First-principles data

| crystal | system | method | remark | soft-mode frequency (E ∥ a) [cm^-1] | soft TO mode frequency for E ∥ b [cm^-1] | soft-mode frequency ω$_s$ in the c direction [cm^-1] | soft-mode dielectric strength normalised to the sum over all polar phonons (E ∥ a) | soft-mode share of the b-axis lattice permittivity | fraction of the c-axis ionic permittivity due to the soft mode |
|---|---|---|---|---|---|---|---|---|---|
| anatase TiO2 | (001) film at +3% biaxial strain, space group P41212, the ideal anatase cell's axes a ≤ b | DFT (LDA) | the same calculation in r2SCAN+rVV10 missed its lab check; r2SCAN+rVV10 missed a lab check of how strain shifts anatase's soft mode | 163 | 163 | 120 | 0.96 | 0.96 | 0.12 |
| perovskite SrTiO3 | (001) film at +1% biaxial strain, space group Ima2, pseudocubic axes a ≤ b | DFT (LDA) | the same calculation in r2SCAN+rVV10 missed its lab check; the cell is polar, so this may be a frozen ferroelectric's response; its symmetry isn't settled; r2SCAN+rVV10 missed a lab check of how strain shifts anatase's soft mode; omits the quantum motion that keeps real SrTiO3 non-polar | 19 | 19 | 60 | 0.61 | 0.63 | 0.15 |
| anatase TiO$_2$/SnO$_2$ (001) superlattice | 2 and 2 cation planes in turn, stress-free, space group Pmma, the ideal anatase cell's axes a ≤ b | DFT (LDA) | the same calculation in r2SCAN+rVV10 missed its lab check | 127 | 41 | 406 | 0.58 | 0.41 | 0.85 |
| (001)-oriented TiO$_2$/SnO$_2$ superlattice in the rutile structure | 7 and 1 cation planes in turn, stress-free, space group Pmna, the ideal rutile cell's axes a ≤ b | DFT (LDA) | the same calculation in r2SCAN+rVV10 missed its lab check; undoped rutile TiO2 comes out much too soft | 55 | 55 | 83 | 0.37 | 0.37 | 0.16 |
| 4-formula-unit SrTiO$_3$ perovskite supercell with 1 Ba substituted for Sr | (001) film clamped to the lattice of SrVO3, space group Cmm2, pseudocubic axes a ≤ b | r2SCAN+rVV10 | this method missed its lab check; for one orientation of the dopants; the cell is polar, so this may be a frozen ferroelectric's response; r2SCAN+rVV10 missed a lab check of how strain shifts anatase's soft mode; omits the quantum motion that keeps real SrTiO3 non-polar | 170 | 80 | 66 | 0.21 | 0.21 | 0.34 |
| perovskite CaTiO3 with 3 Y for Ca and 3 Al for Ti in 8 formula units | one quasi-random cell, stress-free, space group P1, pseudocubic axes a ≤ b ≤ c | DFT (LDA) | the same calculation in r2SCAN+rVV10 missed its lab check; the perovskite cell's tilts and polarity may come from its cation order; the cell is polar, so this may be a frozen ferroelectric's response | 125 | 125 | 288 | 0.13 | 0.07 | 0.07 |
| anatase TiO$_2$:Al,F (2 Al replacing Ti, 2 F replacing O, 8-formula-unit cell) | lowest in energy of the arrangements tried, cell shape and volume relaxed, space group P2221, parent anatase cell axes with a ≤ b | DFT-PBEsol | the same calculation in r2SCAN+rVV10 missed its lab check | 233 | 233 | 286 | 0.14 | 0.14 | 0.26 |
| (100)-oriented TiO$_2$/ZrO$_2$ superlattice in the rutile structure | P2 structure, 1/3 cation layers per period, no external stress, axes as in undistorted rutile | r2SCAN+rVV10 | this method missed its lab check; the cell is polar, so this may be a frozen ferroelectric's response; undoped rutile TiO2 comes out much too soft | 191 | 160 | 312 | 0.31 | 0.15 | 0.80 |
| (001) SrTiO$_3$/SrSnO$_3$ perovskite SL | cation planes per layer: 1 and 1, stress: zero, space group: P1, axes: pseudocubic with a ≤ b | r2SCAN+rVV10 | this method missed its lab check; functionals disagree on how polar it is; the cell is polar, so this may be a frozen ferroelectric's response; its symmetry isn't settled; omits the quantum motion that keeps real SrTiO3 non-polar | 94 | 26 | 158 | 0.13 | 0.11 | 0.12 |
| a (100) superlattice of rutile TiO2 and SnO2 | 5 and 1 cation planes in turn, stress-free, space group P2/m, the ideal rutile cell's axes | DFT (LDA) | the same calculation in r2SCAN+rVV10 missed its lab check; the rutile cell can't hold a distortion that may lower it; functionals disagree on whether it's polar; undoped rutile TiO2 comes out much too soft | 184 | 157 | 51 | 0.20 | 0.56 | 0.65 |
| anatase TiO2 with 2 Y for Ti and 1 O vacancy in 8 formula units | lowest arrangement found, stress-free, space group P1, the ideal anatase cell's axes a ≤ b | DFT (LDA) | the same calculation in r2SCAN+rVV10 missed its lab check; the anatase cell is probably only metastable; the anatase cell is partly reconstructed | 327 | 127 | 342 | 0.10 | 0.18 | 0.11 |
| RP-phase Sr$_3$Ti$_2$O$_7$ | I4/mmm film, (001) orientation, biaxial strain of -0.5%, a ≤ b along the ideal Ruddlesden-Popper axes | r2SCAN+rVV10 | this method missed its lab check; r2SCAN+rVV10 missed a lab check of how strain shifts anatase's soft mode | 140 | 140 | 198 | 0.37 | 0.37 | 0.33 |
| rutile cell of 8 TiO$_2$ formula units in which 1 Al and 1 Sb occupy Ti sites | stress-free orthorhombic cell (Imm2), most stable ordering examined, axes of the rutile prototype with a ≤ b | r2SCAN+rVV10 | this method missed its lab check; functionals disagree on whether it's polar; undoped rutile TiO2 comes out much too soft | 23 | 23 | 116 | 0.67 | 0.67 | 0.69 |
| rutile TiO$_2$ | (111) film strained 50% of the way to the lattice of SnO2, space group Cc, the ideal rutile cell's axes a ≤ b | r2SCAN+rVV10 | this method missed its lab check; the cell is polar, so this may be a frozen ferroelectric's response; r2SCAN+rVV10 missed a lab check of how strain shifts anatase's soft mode; undoped rutile TiO2 comes out much too soft | 94 | 94 | 73 | 0.22 | 0.22 | 0.58 |
| anatase TiO2 with 1 Al for Ti and 1 interstitial Li in 8 formula units | lowest arrangement found, stress-free, space group P222, the ideal anatase cell's axes a ≤ b | DFT (LDA) | the same calculation in r2SCAN+rVV10 missed its lab check | 227 | 227 | 72 | 0.16 | 0.16 | 0.30 |
| perovskite SrZrO3 | (111) film at +2% biaxial strain, space group P21/c, pseudocubic axes a ≤ b ≤ c | r2SCAN+rVV10 | this method missed its lab check; r2SCAN+rVV10 missed a lab check of how strain shifts anatase's soft mode | 135 | 135 | 113 | 0.14 | 0.14 | 0.30 |
| RP-phase Sr$_5$Ti$_4$O$_{13}$ | (001) film at -0.5% biaxial strain, space group Ccce, the ideal Ruddlesden-Popper cell's axes a ≤ b | r2SCAN+rVV10 | this method missed its lab check; r2SCAN+rVV10 missed a lab check of how strain shifts anatase's soft mode | 68 | 68 | 178 | 0.12 | 0.12 | 0.16 |
| anatase TiO$_2$ co-doped with 1 Ga and 1 P on Ti sites per 16 formula units | lowest in energy of the arrangements tried, cell shape and volume relaxed, space group P1, parent anatase cell axes with a ≤ b | DFT-PBEsol | the same calculation in r2SCAN+rVV10 missed its lab check; the cell is polar, so this may be a frozen ferroelectric's response | 247 | 147 | 299 | 0.17 | 0.11 | 0.10 |
| anatase TiO$_2$ co-doped with 1 Sr and 2 Ta on Ti sites per 16 formula units | lowest in energy of the arrangements tried, cell shape and volume relaxed, space group C2, parent anatase cell axes with a ≤ b | DFT (LDA) | the same calculation in r2SCAN+rVV10 missed its lab check | 233 | 233 | 239 | 0.19 | 0.19 | 0.16 |
| ZnO (rock salt) | stress-free, space group Fm-3m, pseudocubic axes a ≤ b ≤ c | r2SCAN+rVV10 | this method missed its lab check | 265 | 265 | 265 | 1 | 1 | 1 |
| Ruddlesden-Popper Sr4Ti3O10 | (001) film clamped to the lattice of SrVO3, space group Cmce, the ideal Ruddlesden-Popper cell's axes a ≤ b | DFT (LDA) | the same calculation in r2SCAN+rVV10 missed its lab check; r2SCAN+rVV10 missed a lab check of how strain shifts anatase's soft mode | 156 | 156 | 205 | 0.24 | 0.24 | 0.30 |
| anatase TiO$_2$:Gd,F (1 Gd replacing Ti, 1 F replacing O, 8-formula-unit cell) | configuration: lowest energy found, stress: zero, space group: Cm, axes: ideal anatase with a ≤ b | r2SCAN+rVV10 | this method missed its lab check; the cell is polar, so this may be a frozen ferroelectric's response | 136 | 35 | 344 | 0.11 | 0.29 | 0.13 |
| perovskite CaTiO$_3$ with 2 Y substituting for Ti and 1 O vacancy per 8 formula units | lowest-energy configuration found, zero stress, space group P1, pseudocubic axes with a ≤ b ≤ c | DFT (LDA) | the same calculation in r2SCAN+rVV10 missed its lab check; the cell is polar, so this may be a frozen ferroelectric's response | 276 | 173 | 78 | 0.08 | 0.07 | 0.08 |
| rutile-type TiO$_2$ with 2 substitutional Al on the Ti sublattice and 1 vacancy on the O sublattice per 8-formula-unit cell | most stable configuration found, (110)-oriented film, +2% in-plane biaxial strain, Cm symmetry, axes of the ideal rutile cell, a ≤ b | DFT (LDA) | the same calculation in r2SCAN+rVV10 missed its lab check; the cell is polar, so this may be a frozen ferroelectric's response; r2SCAN+rVV10 missed a lab check of how strain shifts anatase's soft mode; undoped rutile TiO2 comes out much too soft | 113 | 113 | 127 | 0.25 | 0.25 | 0.76 |
| anatase TiO2 with 4 Ta for Ti and 1 Ti vacancy in 16 formula units | lowest arrangement found, stress-free, space group P-4m2, the ideal anatase cell's axes a ≤ b | r2SCAN+rVV10 | this method missed its lab check; functionals disagree on whether it's polar | 52 | 52 | 308 | 0.19 | 0.19 | 0.34 |
| LaScO$_3$ crystallized in a perovskite lattice | (001)-oriented film under -2% biaxial strain, space group P21/m, pseudocubic setting with a ≤ b | DFT-PBEsol | the same calculation in r2SCAN+rVV10 missed its lab check; r2SCAN+rVV10 missed a lab check of how strain shifts anatase's soft mode | 167 | 141 | 167 | 0.18 | 0.52 | 0.36 |
| rutile cell of 8 TiO$_2$ formula units in which carbon replaces 1 of the titanium atoms | stress-free, space group Cm, the ideal rutile cell's axes a ≤ b | r2SCAN+rVV10 | this method missed its lab check; the cell is polar, so this may be a frozen ferroelectric's response; undoped rutile TiO2 comes out much too soft | 77 | 77 | 97 | 0.51 | 0.16 | 0.41 |
| 8-formula-unit BaTiO$_3$ perovskite supercell with 4 Hf substituted for Ti | single SQS, fully relaxed, space group Cc, pseudocubic a ≤ b ≤ c | r2SCAN+rVV10 | this method missed its lab check; the cell is polar, so this may be a frozen ferroelectric's response | 106 | 159 | 159 | 0.16 | 0.26 | 0.26 |